DFT results

When Pd8Si [I4/mmm] is calculated with DFT (r2SCAN), the formation energy per atom is -0.2 eV atom⁻¹.